DFT results

- GaIn2Co4Ru (I4mm): DFT-PBEsol V/N 13 Å3/atom